At the r²SCAN level, Pd on Si's site in zinc-blende SiGe in F-43m (an ordered alloy, charge +2) (remark: such values missed their lab check; one k-point can split like atoms by about 0.3 eV) shows a mean Ge 2p BE shift vs. defect-free bulk in the initial-state approximation (3 atoms 2.4 Å from the defect centre, lower-valued of 2 groups at this distance) of 0.67 eV and an initial-state ΔEB(Ge 2p) w.r.t. perfect crystal (one atom at r = 2.4 Å from defect center, higher-valued of 2 site types at this r) of 0.87 eV.
According to r²SCAN, the S–Bi complex (SGe–BiGe) in diamond-cubic germanium (at the measured lattice, charge -1) (remark: such values missed their lab check; one k-point can split like atoms by about 0.3 eV) has a Ge 2p binding-energy shift from the defect-free crystal in the initial-state approximation (average of 2 atoms 4.2 Å from the defect center) of -0.47 eV, a Ge 2p binding-energy shift from the defect-free crystal in the initial-state approximation (average of 2 atoms 4.3 Å from the defect center) of -0.23 eV, a Ge 2p binding-energy shift from the defect-free crystal in the initial-state approximation (average of 2 atoms 4.7 Å from the defect center) of -0.28 eV and a Ge 2p binding-energy shift from the defect-free crystal in the initial-state approximation (average of 3 atoms 4.9 Å from the defect center) of -0.15 eV.
At the r²SCAN level, the As–As complex (AsGe–AsGe) in argutite (germanium dioxide) (charge 0) (remark: such values missed their lab check) shows an initial-state Ge 2p ΔBE referenced to the defect-free host (1 atom, distance to defect center 4.4 Å, algebraic minimum over 2 nonequivalent sites at that distance) of -0.18 eV and an initial-state ΔEB(Ge 2p) w.r.t. perfect crystal (one atom at r = 4.4 Å from defect center, higher-valued of 2 site types at this r) of 0.13 eV.